{"compound": "Zn4B6O13", "space_group": "I-43m", "system": "(110) surface", "method": "DFT (r2SCAN)", "remark": "may be polar", "surface energy [J/m²]": 1.65}
{"compound": "(11-20)-oriented TiCuSn surface", "space_group": "P6₃mc", "method": "r2SCAN+rVV10", "surface energy [J/m²]": 1.59}